DFT results

At the transition-state theory with Eckart tunneling on ωB97M-V//ωB97X-D3(BJ) level, the gas-phase reaction Ga(CH3)F2 + HF → GaF3 + CH4 (remark: this method missed its lab check on rates) shows a log10 of the reaction probability per collision (100 °C, high-pressure limit) of -11.0, a log10 of the reaction probability per collision (200 °C, high-pressure limit) of -9.6, a log10 of the reaction probability per collision (300 °C, high-pressure limit) of -8.6 and a log10 of the reaction probability per collision (400 °C, high-pressure limit) of -7.9.
At the transition-state theory with Eckart tunneling on ωB97M-V//ωB97X-D3(BJ) level, the gas-phase reaction RuF5 + HI → RuF4I + HF (remark: this method missed its lab check on rates; in ωB97M-V at 300 °C it's limited by collisions, so only an upper bound; overstated, as the saddle lies below the reactants) shows a log10 of the reaction probability per collision (100 °C, high-pressure limit) of 0.0, a log10 of the reaction probability per collision (200 °C, high-pressure limit) of 0.0, a log10 of the reaction probability per collision (300 °C, high-pressure limit) of -0.1 and a log10 of the reaction probability per collision (400 °C, high-pressure limit) of -0.4.
At the transition-state theory with Eckart tunneling on ωB97M-V//ωB97X-D3(BJ) level, the gas-phase protolysis Pt(CH3)(cod)Cl + HCl → Pt(cod)Cl2 + CH4 (cod: 1,5-cyclooctadiene) (remark: this method missed its lab check on rates) shows a log10 of the reaction probability per collision (100 °C, high-pressure limit) of -16.5, a log10 of the reaction probability per collision (200 °C, high-pressure limit) of -14.1, a log10 of the reaction probability per collision (300 °C, high-pressure limit) of -12.4 and a log10 of the reaction probability per collision (400 °C, high-pressure limit) of -11.2.
According to transition-state theory with Eckart tunneling on ωB97M-V//ωB97X-D3(BJ), the ligand-exchange pathway from NbH2F3 + AlH3 to NbH3F2 + AlH2F in the gas phase (remark: not checked against measurements; in ωB97M-V at 300 °C it's limited by collisions, so only an upper bound; overstated, as the saddle lies below the reactants) has a log10 of the reaction probability per collision (100 °C, high-pressure limit) of 0.0, a log10 of the reaction probability per collision (200 °C, high-pressure limit) of 0.0, a log10 of the reaction probability per collision (300 °C, high-pressure limit) of 0.0 and a log10 of the reaction probability per collision (400 °C, high-pressure limit) of 0.0.
At the transition-state theory with Eckart tunneling on ωB97M-V//ωB97X-D3(BJ) level, the gas-phase ligand exchange TaH3Cp2 + AlH3 → TaH4Cp + AlH2Cp (remark: not checked against measurements; in ωB97M-V at 300 °C it's limited by the products' separation, so only an upper bound; part of the path wasn't followed, so the barrier may be higher) shows a log10 of the reaction probability per collision (100 °C, high-pressure limit) of -22.1, a log10 of the reaction probability per collision (200 °C, high-pressure limit) of -16.7, a log10 of the reaction probability per collision (300 °C, high-pressure limit) of -13.2 and a log10 of the reaction probability per collision (400 °C, high-pressure limit) of -10.7.
According to transition-state theory with Eckart tunneling on ωB97M-V//ωB97X-D3(BJ), the gas-phase oxidative addition Rh(EtCp)(CO) + H2O → RhH(EtCp)(OH)(CO) (remark: this method missed its lab check on rates; may be far slower at low pressure) has a log10 of the reaction probability per collision (100 °C, high-pressure limit) of -7.6, a log10 of the reaction probability per collision (200 °C, high-pressure limit) of -7.1, a log10 of the reaction probability per collision (300 °C, high-pressure limit) of -6.7 and a log10 of the reaction probability per collision (400 °C, high-pressure limit) of -6.4.
At the transition-state theory with Eckart tunneling on ωB97M-V//ωB97X-D3(BJ) level, the gas-phase ligand exchange TaH3Cp2 + Zn(C2H5)2 → TaH2(C2H5)Cp2 + ZnH(C2H5) (remark: not checked against measurements; part of the path wasn't followed, so the barrier may be higher) shows a log10 of the reaction probability per collision (100 °C, high-pressure limit) of -19.4, a log10 of the reaction probability per collision (200 °C, high-pressure limit) of -16.7, a log10 of the reaction probability per collision (300 °C, high-pressure limit) of -15.0 and a log10 of the reaction probability per collision (400 °C, high-pressure limit) of -13.8.
According to transition-state theory with Eckart tunneling on ωB97M-V//ωB97X-D3(BJ), the protolysis reaction RuCl4(g) + (CH3)2NNH2(g) → Ru(CH3N(CH3)NH)Cl3(g) + HCl(g) (remark: this method missed its lab check on rates; in ωB97M-V at 300 °C it's limited by collisions, so only an upper bound; a ground state's spin is unsure; overstated, as the saddle lies below the reactants) has a log10 of the reaction probability per collision (100 °C, high-pressure limit) of 0.0, a log10 of the reaction probability per collision (200 °C, high-pressure limit) of 0.0, a log10 of the reaction probability per collision (300 °C, high-pressure limit) of -0.2 and a log10 of the reaction probability per collision (400 °C, high-pressure limit) of -0.8.
At the transition-state theory with Eckart tunneling on ωB97M-V//ωB97X-D3(BJ) level, the gas-phase reaction SiF(OCH3)3 + CH3OH → Si(OCH3)4 + HF (remark: this method missed its lab check on rates) shows a log10 of the reaction probability per collision (100 °C, high-pressure limit) of -18.5, a log10 of the reaction probability per collision (200 °C, high-pressure limit) of -15.8, a log10 of the reaction probability per collision (300 °C, high-pressure limit) of -14.0 and a log10 of the reaction probability per collision (400 °C, high-pressure limit) of -12.7.
According to transition-state theory with Eckart tunneling on ωB97M-V//ωB97X-D3(BJ), the gas-phase reaction Ru(cyclo[CHCHCHCHN])(EtCp) + SiH(OSiH3)3 → RuH(cyclo[CHCHCHCHN]) + Si(OSiH3)3(cyclo[C(CH2CH3)CHCHCHCH]) (second reactant: a molecular model of a hydride; surface modeled: silica) (remark: not checked against measurements; in ωB97M-V at 300 °C it's limited by the products' separation, so only an upper bound) has a log10 of the reaction probability per collision (100 °C, high-pressure limit) of -45.6, a log10 of the reaction probability per collision (200 °C, high-pressure limit) of -35.8, a log10 of the reaction probability per collision (300 °C, high-pressure limit) of -29.4 and a log10 of the reaction probability per collision (400 °C, high-pressure limit) of -25.1.
According to transition-state theory with Eckart tunneling on ωB97M-V//ωB97X-D3(BJ), the gas-phase abstraction (η6-ethylbenzene)(η4-1,3-butadiene)ruthenium + F → Ru(cyclo[C(CHCH3)CHCHCHCHCH])(CH2CHCHCH2) + HF (PhEt: ethylbenzene) (remark: not checked against measurements; in ωB97M-V at 300 °C it's limited by collisions, so only an upper bound; overstated, as the saddle lies below the reactants) has a log10 of the reaction probability per collision (100 °C, high-pressure limit) of 0.0, a log10 of the reaction probability per collision (200 °C, high-pressure limit) of 0.0, a log10 of the reaction probability per collision (300 °C, high-pressure limit) of 0.0 and a log10 of the reaction probability per collision (400 °C, high-pressure limit) of 0.0.
According to transition-state theory with Eckart tunneling on ωB97M-V//ωB97X-D3(BJ), gas-phase H2S activation by MoCl4 through oxidative addition to yield MoH(SH)Cl4 (remark: this method missed its lab check on rates; needs a change of spin, so may be far slower; another path, which needs no crossing of spins, may set the rate; may be far slower at low pressure) has a log10 of the reaction probability per collision (100 °C, singlet path, high-pressure limit) of -24.1, a log10 of the reaction probability per collision (200 °C, singlet path, high-pressure limit) of -20.0, a log10 of the reaction probability per collision (300 °C, singlet path, high-pressure limit) of -17.3 and a log10 of the reaction probability per collision (400 °C, singlet path, high-pressure limit) of -15.3.
At the transition-state theory with Eckart tunneling on ωB97M-V//ωB97X-D3(BJ) level, the gas-phase protolysis BF2CH3 + HF → BF3 + CH4 (remark: this method missed its lab check on rates) shows a log10 of the reaction probability per collision (100 °C, high-pressure limit) of -19.0, a log10 of the reaction probability per collision (200 °C, high-pressure limit) of -16.1, a log10 of the reaction probability per collision (300 °C, high-pressure limit) of -14.2 and a log10 of the reaction probability per collision (400 °C, high-pressure limit) of -12.8.
At the transition-state theory with Eckart tunneling on ωB97M-V//ωB97X-D3(BJ) level, the gas-phase ligand exchange SiH(CH3)2(N(CH3)2) + SiH4 → SiH2(CH3)(N(CH3)2) + SiH3CH3 (remark: not checked against measurements) shows a log10 of the reaction probability per collision (100 °C, high-pressure limit) of -42.0, a log10 of the reaction probability per collision (200 °C, high-pressure limit) of -34.3, a log10 of the reaction probability per collision (300 °C, high-pressure limit) of -29.3 and a log10 of the reaction probability per collision (400 °C, high-pressure limit) of -25.7.
According to transition-state theory with Eckart tunneling on ωB97M-V//ωB97X-D3(BJ), the gas-phase reaction Ti(CH3O)2F2 + CH3OH → Ti(CH3O)3F + HF (remark: this method missed its lab check on rates) has a log10 of the reaction probability per collision (100 °C, high-pressure limit) of -8.8, a log10 of the reaction probability per collision (200 °C, high-pressure limit) of -8.2, a log10 of the reaction probability per collision (300 °C, high-pressure limit) of -7.7 and a log10 of the reaction probability per collision (400 °C, high-pressure limit) of -7.4.
At the transition-state theory with Eckart tunneling on ωB97M-V//ωB97X-D3(BJ) level, the gas-phase reaction GaH2(C2H5) + H2 → GaH3 + C2H6 (remark: this method missed its lab check on rates) shows a log10 of the reaction probability per collision (100 °C, high-pressure limit) of -20.8, a log10 of the reaction probability per collision (200 °C, high-pressure limit) of -17.3, a log10 of the reaction probability per collision (300 °C, high-pressure limit) of -15.0 and a log10 of the reaction probability per collision (400 °C, high-pressure limit) of -13.3.
According to transition-state theory with Eckart tunneling on ωB97M-V//ωB97X-D3(BJ), the gas-phase protolysis MoO(OH)2Cl2 + H2O → MoO(OH)3Cl + HCl (remark: this method missed its lab check on rates) has a log10 of the reaction probability per collision (100 °C, high-pressure limit) of -5.6, a log10 of the reaction probability per collision (200 °C, high-pressure limit) of -5.4, a log10 of the reaction probability per collision (300 °C, high-pressure limit) of -5.3 and a log10 of the reaction probability per collision (400 °C, high-pressure limit) of -5.2.
According to transition-state theory with Eckart tunneling on ωB97M-V//ωB97X-D3(BJ), the gas-phase protolysis TiCl4 + PH3 → Ti(PH2)Cl3 + HCl (remark: this method missed its lab check on rates) has a log10 of the reaction probability per collision (100 °C, high-pressure limit) of -25.4, a log10 of the reaction probability per collision (200 °C, high-pressure limit) of -20.7, a log10 of the reaction probability per collision (300 °C, high-pressure limit) of -17.7 and a log10 of the reaction probability per collision (400 °C, high-pressure limit) of -15.5.
At the transition-state theory with Eckart tunneling on ωB97M-V//ωB97X-D3(BJ) level, the gas-phase abstraction Hf(N(CH3)2)3Cp + H → Hf(CH3NCH2)(N(CH3)2)2Cp + H2 (remark: not checked against measurements) shows a log10 of the reaction probability per collision (100 °C, high-pressure limit) of -3.7, a log10 of the reaction probability per collision (200 °C, high-pressure limit) of -3.4, a log10 of the reaction probability per collision (300 °C, high-pressure limit) of -3.2 and a log10 of the reaction probability per collision (400 °C, high-pressure limit) of -3.0.
According to transition-state theory with Eckart tunneling on ωB97M-V//ωB97X-D3(BJ), the gas-phase ligand exchange Hf(N(CH3)2)3Cp + AlCl3 → Hf(N(CH3)2)3Cl + AlCpCl2 (remark: not checked against measurements; overstated, as the saddle lies below the reactants; the pair may be trapped as a complex) has a log10 of the reaction probability per collision (100 °C, high-pressure limit) of -1.4, a log10 of the reaction probability per collision (200 °C, high-pressure limit) of -1.4, a log10 of the reaction probability per collision (300 °C, high-pressure limit) of -2.4 and a log10 of the reaction probability per collision (400 °C, high-pressure limit) of -3.1.
At the transition-state theory with Eckart tunneling on ωB97M-V//ωB97X-D3(BJ) level, the ligand-exchange pathway from SiH2I2 + Al(CH3)2Cl to SiHClI2 + AlH(CH3)2 in the gas phase (remark: not checked against measurements) shows a log10 of the reaction probability per collision (100 °C, high-pressure limit) of -17.2, a log10 of the reaction probability per collision (200 °C, high-pressure limit) of -14.8, a log10 of the reaction probability per collision (300 °C, high-pressure limit) of -13.2 and a log10 of the reaction probability per collision (400 °C, high-pressure limit) of -12.1.
At the transition-state theory with Eckart tunneling on ωB97M-V//ωB97X-D3(BJ) level, the ligand-exchange pathway from Si(OCH3)4 + GeH4 to SiH(OCH3)3 + GeH3OCH3 in the gas phase (remark: not checked against measurements) shows a log10 of the reaction probability per collision (100 °C, high-pressure limit) of -27.5, a log10 of the reaction probability per collision (200 °C, high-pressure limit) of -22.7, a log10 of the reaction probability per collision (300 °C, high-pressure limit) of -19.6 and a log10 of the reaction probability per collision (400 °C, high-pressure limit) of -17.4.
According to transition-state theory with Eckart tunneling on ωB97M-V//ωB97X-D3(BJ), the gas-phase reaction MoH2Cp2 + C6H5OH → MoH2(OC6H5)Cp + CpH (second reactant: a molecular model of a phenolic hydroxyl; surface modeled: an oxidised carbon mask, or a resist) (remark: not checked against measurements; part of the path wasn't followed, so the barrier may be higher) has a log10 of the reaction probability per collision (100 °C, high-pressure limit) of -29.6, a log10 of the reaction probability per collision (200 °C, high-pressure limit) of -24.8, a log10 of the reaction probability per collision (300 °C, high-pressure limit) of -21.5 and a log10 of the reaction probability per collision (400 °C, high-pressure limit) of -19.3.
At the transition-state theory with Eckart tunneling on ωB97M-V//ωB97X-D3(BJ) level, the gas-phase reaction Nb(CH3)3Cl2 + N2H4 → Nb(NH2NH)(CH3)3Cl + HCl (remark: this method missed its lab check on rates; a lower saddle may exist; a far lower saddle may exist; another path may be far faster) shows a log10 of the reaction probability per collision (100 °C, high-pressure limit) of -10.1, a log10 of the reaction probability per collision (200 °C, high-pressure limit) of -9.2, a log10 of the reaction probability per collision (300 °C, high-pressure limit) of -8.5 and a log10 of the reaction probability per collision (400 °C, high-pressure limit) of -7.9.
According to transition-state theory with Eckart tunneling on ωB97M-V//ωB97X-D3(BJ), the gas-phase oxidative addition Ru(Me-amd)2(CO) + CH4 → RuH(Me-amd)2(CH3)(CO) (Me-amd: N,N'-dimethylacetamidinate) (remark: this method missed its lab check on rates; one step's saddle wasn't found in DFT; may be far slower at low pressure) has a log10 of the reaction probability per collision (100 °C, high-pressure limit) of -21.9, a log10 of the reaction probability per collision (200 °C, high-pressure limit) of -18.2, a log10 of the reaction probability per collision (300 °C, high-pressure limit) of -15.7 and a log10 of the reaction probability per collision (400 °C, high-pressure limit) of -13.9.
According to transition-state theory with Eckart tunneling on ωB97M-V//ωB97X-D3(BJ), the gas-phase protolysis NbH3Cp2 + CH3OH → NbH2(CH3O)Cp2 + H2 (remark: this method missed its lab check on rates) has a log10 of the reaction probability per collision (100 °C, high-pressure limit) of -26.4, a log10 of the reaction probability per collision (200 °C, high-pressure limit) of -21.9, a log10 of the reaction probability per collision (300 °C, high-pressure limit) of -18.9 and a log10 of the reaction probability per collision (400 °C, high-pressure limit) of -16.8.
At the transition-state theory with Eckart tunneling on ωB97M-V//ωB97X-D3(BJ) level, the gas-phase ligand exchange Ti(N(CH3)2)3Cp + Si2H6 → TiH(N(CH3)2)2Cp + CH3N(CH3)SiH2SiH3 (remark: not checked against measurements) shows a log10 of the reaction probability per collision (100 °C, high-pressure limit) of -14.5, a log10 of the reaction probability per collision (200 °C, high-pressure limit) of -12.9, a log10 of the reaction probability per collision (300 °C, high-pressure limit) of -11.8 and a log10 of the reaction probability per collision (400 °C, high-pressure limit) of -11.1.
According to transition-state theory with Eckart tunneling on ωB97M-V//ωB97X-D3(BJ), the gas-phase reaction Hf(OH)2Cl2 + H2O → Hf(OH)3Cl + HCl (remark: this method missed its lab check on rates) has a log10 of the reaction probability per collision (100 °C, high-pressure limit) of -7.1, a log10 of the reaction probability per collision (200 °C, high-pressure limit) of -6.4, a log10 of the reaction probability per collision (300 °C, high-pressure limit) of -6.0 and a log10 of the reaction probability per collision (400 °C, high-pressure limit) of -5.7.
At the transition-state theory with Eckart tunneling on ωB97M-V//ωB97X-D3(BJ) (ωB97X-V for some structures) level, the gas-phase reaction WCl6 + CH3CH2OH → W(CH3CH2O)Cl5 + HCl (remark: this method missed its lab check on rates; part of the path wasn't followed, so the barrier may be higher) shows a log10 of the reaction probability per collision (100 °C, high-pressure limit) of -12.9, a log10 of the reaction probability per collision (200 °C, high-pressure limit) of -11.2, a log10 of the reaction probability per collision (300 °C, high-pressure limit) of -10.1 and a log10 of the reaction probability per collision (400 °C, high-pressure limit) of -9.3.
At the transition-state theory with Eckart tunneling on ωB97M-V//ωB97X-D3(BJ) level, the gas-phase protolysis TaH3Cp2 + CH3OH → TaH2(CH3O)Cp2 + H2 (remark: this method missed its lab check on rates) shows a log10 of the reaction probability per collision (100 °C, high-pressure limit) of -22.9, a log10 of the reaction probability per collision (200 °C, high-pressure limit) of -19.1, a log10 of the reaction probability per collision (300 °C, high-pressure limit) of -16.6 and a log10 of the reaction probability per collision (400 °C, high-pressure limit) of -14.9.
At the transition-state theory with Eckart tunneling on ωB97M-V//ωB97X-D3(BJ) level, the gas-phase addition WOF4 + SiH3N(CH3)2 → W(N(CH3)2)(SiH3O)F4 (remark: not checked against measurements; may be far slower at low pressure) shows a log10 of the reaction probability per collision (100 °C, high-pressure limit) of -9.4, a log10 of the reaction probability per collision (200 °C, high-pressure limit) of -8.8, a log10 of the reaction probability per collision (300 °C, high-pressure limit) of -8.4 and a log10 of the reaction probability per collision (400 °C, high-pressure limit) of -8.2.
At the transition-state theory with Eckart tunneling on ωB97M-V//ωB97X-D3(BJ) level, the abstraction Nb(CH3)3Cl2(g) + CH3(g) → Nb(CH2)(CH3)2Cl2(g) + CH4(g) (remark: not checked against measurements) shows a log10 of the reaction probability per collision (100 °C, high-pressure limit) of -8.1, a log10 of the reaction probability per collision (200 °C, high-pressure limit) of -7.2, a log10 of the reaction probability per collision (300 °C, high-pressure limit) of -6.6 and a log10 of the reaction probability per collision (400 °C, high-pressure limit) of -6.1.